DFT results

formula & symmetry & case & method & remark & result \\
\hline
Ba3 Ge6 N2 O12 & P$\bar{3}$ & hole carriers & HSE06 with spin–orbit coupling & - & thermopower S with 1e+18 carriers/cm³ at 900 K 802 uV/K; thermopower S with 1e+19 carriers/cm³ at 900 K 603 uV/K; thermopower S with 1e+20 carriers/cm³ at 900 K 405 uV/K; thermopower S with 1e+21 carriers/cm³ at 900 K 205 uV/K \\
Ba1 S2 Sr1 & R$\bar{3}$m & hole carriers & HSE06 with spin–orbit coupling & - & thermopower S with 1e+18 carriers/cm³ at 900 K 765 uV/K; thermopower S with 1e+19 carriers/cm³ at 900 K 567 uV/K; thermopower S with 1e+20 carriers/cm³ at 900 K 372 uV/K; thermopower S with 1e+21 carriers/cm³ at 900 K 199 uV/K \\
FeSi-type OsSi & - & hole carriers & r²SCAN with spin–orbit coupling & The undoped crystal's own electrons and holes change the coefficient by 10 μV/K or more up to 10¹⁸ per cm³ at 300 K, up to 10²⁰ at 600 K and up to 10²⁰ at 900 K, and the second set's often at heavier doping and lower temperature too. Those values hang on the gap, and on giving electrons and holes the same relaxation time. HSE06 gives these bands a gap of 0.77 eV & thermopower S with 1e+18 carriers/cm³ at 900 K 41 uV/K; thermopower S with 1e+19 carriers/cm³ at 900 K 51 uV/K; thermopower S with 1e+20 carriers/cm³ at 900 K 131 uV/K; thermopower S with 1e+21 carriers/cm³ at 900 K 146 uV/K \\
Y$_2$CH$_2$ & P$\bar{3}$m1 & electrons in the conduction band & r²SCAN with spin–orbit coupling & The undoped crystal's own electrons and holes change the coefficient by 10 μV/K or more up to 10²¹ per cm³ at 300 K, up to 10²¹ at 600 K and up to 10²¹ at 900 K, and the second set's often at heavier doping and lower temperature too. Those values hang on the overlap, and on giving electrons and holes the same relaxation time. r2SCAN can close a real gap. HSE06 gives these bands no gap & thermopower S with 1e+18 carriers/cm³ at 900 K -45 uV/K; thermopower S with 1e+19 carriers/cm³ at 900 K -46 uV/K; thermopower S with 1e+20 carriers/cm³ at 900 K -54 uV/K; thermopower S with 1e+21 carriers/cm³ at 900 K -77 uV/K \\
Ba2 Ga1 O5 Sc1 & Imma & hole carriers & HSE06 with spin–orbit coupling & - & thermopower S with 1e+18 carriers/cm³ at 900 K 764 uV/K; thermopower S with 1e+19 carriers/cm³ at 900 K 566 uV/K; thermopower S with 1e+20 carriers/cm³ at 900 K 368 uV/K; thermopower S with 1e+21 carriers/cm³ at 900 K 176 uV/K \\
Ba2 Ge5 N8 & Pmn2$_1$ & electrons in the conduction band & HSE06 with spin–orbit coupling & - & thermopower S with 1e+18 carriers/cm³ at 900 K -484 uV/K; thermopower S with 1e+19 carriers/cm³ at 900 K -289 uV/K; thermopower S with 1e+20 carriers/cm³ at 900 K -124 uV/K \\
Cu1 O3 Ta1 & C2/m & hole carriers & HSE06 with spin–orbit coupling & The holes are so heavy that they may hop rather than move in bands, which the calculation assumes & thermopower S with 1e+18 carriers/cm³ at 900 K 839 uV/K; thermopower S with 1e+19 carriers/cm³ at 900 K 641 uV/K; thermopower S with 1e+20 carriers/cm³ at 900 K 442 uV/K; thermopower S with 1e+21 carriers/cm³ at 900 K 244 uV/K \\
luzonite-type Ga$_3$AlAs$_4$ & - & hole carriers & r²SCAN with spin–orbit coupling & - & thermopower S with 1e+18 carriers/cm³ at 900 K 641 uV/K; thermopower S with 1e+19 carriers/cm³ at 900 K 445 uV/K; thermopower S with 1e+20 carriers/cm³ at 900 K 257 uV/K; thermopower S with 1e+21 carriers/cm³ at 900 K 113 uV/K \\
Nb3 O6 Zr1 & R$\bar{3}$ & hole carriers & r²SCAN with spin–orbit coupling & The undoped crystal's own electrons and holes change the coefficient by 10 μV/K or more up to 10¹⁸ per cm³ at 900 K, and the second set's often at heavier doping and lower temperature too. Those values hang on the gap, and on giving electrons and holes the same relaxation time. r2SCAN usually makes a gap too narrow. HSE06 gives these bands a gap of 1.93 eV & thermopower S with 1e+18 carriers/cm³ at 900 K 566 uV/K; thermopower S with 1e+19 carriers/cm³ at 900 K 537 uV/K; thermopower S with 1e+20 carriers/cm³ at 900 K 341 uV/K; thermopower S with 1e+21 carriers/cm³ at 900 K 146 uV/K \\
Tm(HCO2)3 & R3m & electrons & r²SCAN with spin–orbit coupling & - & thermopower S with 1e+18 carriers/cm³ at 900 K -733 uV/K; thermopower S with 1e+19 carriers/cm³ at 900 K -535 uV/K; thermopower S with 1e+20 carriers/cm³ at 900 K -339 uV/K; thermopower S with 1e+21 carriers/cm³ at 900 K -158 uV/K \\
Cu3POSe3 & Cm & electrons & r²SCAN with spin–orbit coupling & The undoped crystal's own electrons and holes change the coefficient by 10 μV/K or more up to 10¹⁸ per cm³ at 600 K and up to 10¹⁹ at 900 K, and the second set's often at heavier doping and lower temperature too. Those values hang on the gap, and on giving electrons and holes the same relaxation time. r2SCAN usually makes a gap too narrow. HSE06 gives these bands a gap of 1.28 eV & thermopower S with 1e+18 carriers/cm³ at 900 K -223 uV/K; thermopower S with 1e+19 carriers/cm³ at 900 K -343 uV/K; thermopower S with 1e+20 carriers/cm³ at 900 K -214 uV/K; thermopower S with 1e+21 carriers/cm³ at 900 K -99 uV/K \\
C1 Cs2 O3 & Pnma & electrons in the conduction band & r²SCAN with spin–orbit coupling & - & thermopower S with 1e+18 carriers/cm³ at 900 K -568 uV/K; thermopower S with 1e+19 carriers/cm³ at 900 K -371 uV/K; thermopower S with 1e+20 carriers/cm³ at 900 K -184 uV/K \\
cubic ZnO$_2$ & - & hole carriers & HSE06 with spin–orbit coupling & - & thermopower S with 1e+18 carriers/cm³ at 900 K 783 uV/K; thermopower S with 1e+19 carriers/cm³ at 900 K 585 uV/K; thermopower S with 1e+20 carriers/cm³ at 900 K 388 uV/K; thermopower S with 1e+21 carriers/cm³ at 900 K 203 uV/K \\
Cl1 Hg2 P3 & C2/c & hole carriers & r²SCAN with spin–orbit coupling & - & thermopower S with 1e+18 carriers/cm³ at 900 K 666 uV/K; thermopower S with 1e+19 carriers/cm³ at 900 K 469 uV/K; thermopower S with 1e+20 carriers/cm³ at 900 K 277 uV/K; thermopower S with 1e+21 carriers/cm³ at 900 K 118 uV/K \\
Al1 B1 O4 Sr1 & Pccn & hole carriers & HSE06 with spin–orbit coupling & The holes are so heavy that they may hop rather than move in bands, which the calculation assumes & thermopower S with 1e+18 carriers/cm³ at 900 K 817 uV/K; thermopower S with 1e+19 carriers/cm³ at 900 K 619 uV/K; thermopower S with 1e+20 carriers/cm³ at 900 K 420 uV/K; thermopower S with 1e+21 carriers/cm³ at 900 K 219 uV/K \\
PbFCl-type SmOCl & - & hole carriers & r²SCAN with spin–orbit coupling & - & thermopower S with 1e+18 carriers/cm³ at 900 K 866 uV/K; thermopower S with 1e+19 carriers/cm³ at 900 K 667 uV/K; thermopower S with 1e+20 carriers/cm³ at 900 K 469 uV/K; thermopower S with 1e+21 carriers/cm³ at 900 K 274 uV/K \\
wurtz-stannite Ag$_2$CdSnS$_4$ & - & hole carriers & r²SCAN with spin–orbit coupling & The undoped crystal's own electrons and holes change the coefficient by 10 μV/K or more up to 10¹⁹ per cm³ at 900 K, and the second set's often at heavier doping and lower temperature too. Those values hang on the gap, and on giving electrons and holes the same relaxation time. r2SCAN usually makes a gap too narrow. HSE06 gives these bands a gap of 1.41 eV & thermopower S with 1e+18 carriers/cm³ at 900 K 102 uV/K; thermopower S with 1e+19 carriers/cm³ at 900 K 492 uV/K; thermopower S with 1e+20 carriers/cm³ at 900 K 314 uV/K; thermopower S with 1e+21 carriers/cm³ at 900 K 155 uV/K \\
Sn1 Te4 Y4 & C2/m & electrons in the conduction band & HSE06 with spin–orbit coupling & - & thermopower S with 1e+18 carriers/cm³ at 900 K -55 uV/K; thermopower S with 1e+19 carriers/cm³ at 900 K -58 uV/K; thermopower S with 1e+20 carriers/cm³ at 900 K -78 uV/K; thermopower S with 1e+21 carriers/cm³ at 900 K -60 uV/K \\
In2 S1 Sn1 & I$\bar{4}$2d & hole carriers & HSE06 with spin–orbit coupling & - & thermopower S with 1e+18 carriers/cm³ at 900 K -119 uV/K; thermopower S with 1e+19 carriers/cm³ at 900 K -34 uV/K; thermopower S with 1e+20 carriers/cm³ at 900 K 310 uV/K; thermopower S with 1e+21 carriers/cm³ at 900 K 170 uV/K \\
N5 Na1 Ta3 & Cmcm & electrons in the conduction band & HSE06 with spin–orbit coupling & - & thermopower S with 1e+18 carriers/cm³ at 900 K 9 uV/K; thermopower S with 1e+19 carriers/cm³ at 900 K 9 uV/K; thermopower S with 1e+20 carriers/cm³ at 900 K 10 uV/K; thermopower S with 1e+21 carriers/cm³ at 900 K 17 uV/K \\
As1 Rh1 Ti1 & F$\bar{4}$3m & electrons in the conduction band & r²SCAN with spin–orbit coupling & The undoped crystal's own electrons and holes change the coefficient by 10 μV/K or more up to 10¹⁸ per cm³ at 900 K, and the second set's often at heavier doping and lower temperature too. Those values hang on the gap, and on giving electrons and holes the same relaxation time. r2SCAN usually makes a gap too narrow. HSE06 gives these bands a gap of 1.59 eV & thermopower S with 1e+18 carriers/cm³ at 900 K -387 uV/K; thermopower S with 1e+19 carriers/cm³ at 900 K -553 uV/K; thermopower S with 1e+20 carriers/cm³ at 900 K -368 uV/K; thermopower S with 1e+21 carriers/cm³ at 900 K -205 uV/K \\
Os1 P1 S1 & P2$_1$/c & hole carriers & r²SCAN with spin–orbit coupling & The undoped crystal's own electrons and holes change the coefficient by 10 μV/K or more up to 10¹⁹ per cm³ at 900 K, and the second set's often at heavier doping and lower temperature too. Those values hang on the gap, and on giving electrons and holes the same relaxation time. r2SCAN usually makes a gap too narrow. HSE06 gives these bands a gap of 1.56 eV & thermopower S with 1e+18 carriers/cm³ at 900 K 304 uV/K; thermopower S with 1e+19 carriers/cm³ at 900 K 583 uV/K; thermopower S with 1e+20 carriers/cm³ at 900 K 403 uV/K; thermopower S with 1e+21 carriers/cm³ at 900 K 206 uV/K \\
Ag1 In1 S4 Te1 & Imma & electrons in the conduction band & r²SCAN with spin–orbit coupling & The undoped crystal's own electrons and holes change the coefficient by 10 μV/K or more up to 10¹⁸ per cm³ at 900 K, and the second set's often at heavier doping and lower temperature too. Those values hang on the gap, and on giving electrons and holes the same relaxation time. r2SCAN usually makes a gap too narrow. HSE06 gives these bands a gap of 1.16 eV & thermopower S with 1e+18 carriers/cm³ at 900 K -385 uV/K; thermopower S with 1e+19 carriers/cm³ at 900 K -365 uV/K; thermopower S with 1e+20 carriers/cm³ at 900 K -190 uV/K; thermopower S with 1e+21 carriers/cm³ at 900 K -59 uV/K \\
Ir1 P1 Te1 & P2$_1$3 & electrons in the conduction band & r²SCAN with spin–orbit coupling & The undoped crystal's own electrons and holes change the coefficient by 10 μV/K or more up to 10¹⁸ per cm³ at 900 K, and the second set's often at heavier doping and lower temperature too. Those values hang on the gap, and on giving electrons and holes the same relaxation time. r2SCAN usually makes a gap too narrow. HSE06 gives these bands a gap of 1.45 eV & thermopower S with 1e+18 carriers/cm³ at 900 K -506 uV/K; thermopower S with 1e+19 carriers/cm³ at 900 K -402 uV/K; thermopower S with 1e+20 carriers/cm³ at 900 K -217 uV/K; thermopower S with 1e+21 carriers/cm³ at 900 K -100 uV/K \\